Computed values

We ran N12 on SrTiIrIn (F-43m) and found that its hole effective mass (harmonic mean over directions) is 0.509 m₀.

When CaGe2Te3 (Immm, orthorhombic) is calculated with HLE17, the hole effective mass (harmonic mean over directions) is 0.151 m₀.

We ran LDA on Bi2Sb2STe5 (R3m, rhombohedral) and found that its hole effective mass (harmonic mean over directions) is 0.386 m₀.

We ran PBEsol on BaPH (R3m, rhombohedral) and found that its hole effective mass (harmonic mean over directions) is 0.323 m₀, its GH is 19.40 GPa, its VRH-averaged elastic modulus E is 49.26 GPa, its elastic stiffness coefficient c11 is 67.10 GPa and its elastic stiffness coefficient c12 is 24.72 GPa.

When Rb2SrSnTe4 (I-42m) is calculated with r²SCAN, the hole effective mass (harmonic mean over directions) is 1.272 m₀.

We ran MS1 on ScSnIO6 (P312) and found that its hole effective mass (harmonic mean over directions) is 0.524 m₀.

We ran r²SCAN on Sc2C3N6 (C2/m, monoclinic) and found that its hole effective mass (harmonic mean over directions) is 1.216 m₀, its GH is 58.23 GPa, its VRH-averaged elastic modulus E is 151.4 GPa, its Poisson's ratio (Voigt–Reuss–Hill average) is 0.300 and its longitudinal wave velocity of the polycrystalline aggregate is 8.400 km s⁻¹.

We ran OFR2 on Rb2SnH6 (P-3m1) and found that its hole effective mass (harmonic mean over directions) is 0.908 m₀.

We ran PBEsol on Cu2Al2S3Te (C2, monoclinic) and found that its hole effective mass (harmonic mean over directions) is 0.418 m₀, its GH is 32.48 GPa, its VRH-averaged elastic modulus E is 85.79 GPa, its Poisson's ratio (Voigt–Reuss–Hill average) is 0.321 and its longitudinal wave velocity of the polycrystalline aggregate is 5.407 km s⁻¹.

We ran TASK on InGaAlP3 (P3m1, trigonal) and found that its hole effective mass (harmonic mean over directions) is 0.303 m₀.

When CsRbAu2H6 (I-4m2, tetragonal) is calculated with BLYP, the hole effective mass (harmonic mean over directions) is 0.695 m₀ and the ΔH_mix relative to CsAuH3 (I4/mmm) and RbAuH3 (I4/mmm) is 3.555 meV atom⁻¹.

We ran r²SCAN on Cu2Al2SeTe3 (C2, monoclinic) and found that its hole effective mass (harmonic mean over directions) is 0.326 m₀.

When Ge2NiCl6 (P-3, trigonal) is calculated with r2SCAN+SOC, the hole effective mass (harmonic mean over directions) is 2.271 m₀, the max. atomic spin moment ms is 1.598 μB and the largest orbital moment magnitude on any atom is 0.084 μB.

When B7N5P2 (I-4m2, tetragonal) is calculated with TASK (remark: doubtful), the hole effective mass (harmonic mean over directions) is 0.370 m₀.

When MgCN2 (R-3m, rhombohedral) (at 8 GPa) is calculated with GLLB-SC (remark: doubtful: the differences between the cells may be largely numerical noise or rounding), the hole effective mass (harmonic mean over directions) is 1.198 m₀.

We ran LAK on Mg2Sn2PAs3 (C2, monoclinic) and found that its hole effective mass (harmonic mean over directions) is 0.262 m₀.

When CaSeO4 (I-4, tetragonal) is calculated with LDA (remark: doubtful), the hole effective mass (harmonic mean over directions) is 6.154 m₀.

We ran r²SCAN on In2Ga3As4P (Cm, monoclinic) and found that its hole effective mass (harmonic mean over directions) is 0.104 m₀, its maximum zone-centre vibrational frequency of the computational cell is 347.1 1/cm and its ΔH_mix relative to Ga5As4P (Imm2) and In5As4P (Imm2) is 19.30 meV atom⁻¹.

We ran r²SCAN on Cs2PbZn2O4 (C2/m, monoclinic) and found that its hole effective mass (harmonic mean over directions) is 2.311 m₀.

When CsIrS2 (R3m, rhombohedral) is calculated with r2SCAN+D3(BJ)-ATM, the hole effective mass (harmonic mean over directions) is 0.933 m₀.

We ran LDA on ordered BaSe0.25Te0.75 (Cmmm, orthorhombic) and found that its hole effective mass (harmonic mean over directions) is 0.428 m₀.

When anti-K2NiF4-type Sr4Sb2O is calculated with PBEsol, the hole effective mass (harmonic mean over directions) is 0.264 m₀, the GH is 29.88 GPa, the VRH-averaged elastic modulus E is 73.47 GPa, the elastic stiffness coefficient c11 is 94.71 GPa and the elastic stiffness coefficient c12 is 21.61 GPa.

When half-Heusler HfPtGe is calculated with LDA, the hole effective mass (harmonic mean over directions) is 0.343 m₀, the GH is 68.21 GPa, the VRH-averaged elastic modulus E is 181.1 GPa, the elastic stiffness coefficient c11 is 238.8 GPa and the elastic stiffness coefficient c12 is 142.6 GPa.

We ran HSEsol on Cd2Be3S3Se2 (Imm2, orthorhombic) (remark: doubtful) and found that its hole effective mass (harmonic mean over directions) is 0.447 m₀.

We ran AK13 on LiLu2TaO6 (P2_1/c, monoclinic) (remark: doubtful) and found that its hole effective mass (harmonic mean over directions) is 2.800 m₀.

We ran LDA on InGeCrF6 (P3, trigonal) (remark: doubtful) and found that its hole effective mass (harmonic mean over directions) is 6.312 m₀.

We ran PBEsol on Cs2SnBrCl3I2 (Fmm2) (remark: doubtful) and found that its hole effective mass (harmonic mean over directions) is 0.879 m₀.

When CsScTe2 (R-3m) is calculated with mTASK, the hole effective mass (harmonic mean over directions) is 0.380 m₀.

We ran LDA on KRhO2 (P63/mmc) and found that its hole effective mass (harmonic mean over directions) is 5.910 m₀.

We ran r2SCAN+rVV10 on Pb2SnCl6 (R-3m, rhombohedral) and found that its hole effective mass (harmonic mean over directions) is 1.826 m₀.

We ran TASK on K6B2SbAsP2 (P1) and found that its hole effective mass (harmonic mean over directions) is 1.541 m₀.

When ordered Sn0.5Ge0.5S2 (P2_1, monoclinic) is calculated with r2SCAN+SOC, the hole effective mass (harmonic mean over directions) is 1.641 m₀ and the ΔH_mix relative to SnS2 (P21) and GeS2 (P21) is -16.32 meV atom⁻¹.